Calculated properties

We ran PET-MAD-S 1.6 (machine-learned potential) on a (010) slab of PbSn₃O₈ (lead tin oxide) (Cmmm, #65) (3.5 Å thick film) and found that its surface energy γ is 1.50 J/m².
We ran DFT-PBE on the (010) surface of FeNiB2 (Pmn21) (20.8 Å film) (remark: doubtful) and found that its surface energy γ is 2.41 J/m².
When the (100) surface of rutile GeO2 (P42/mnm) (13.3 Å film) is calculated with DFT-PBEsol, the surface energy γ is 1.06 J/m².
We ran DFT-PBE on the (11-20) surface of VWN2 (P-6m2) (8.5 Å film) and found that its surface energy γ is 2.47 J/m².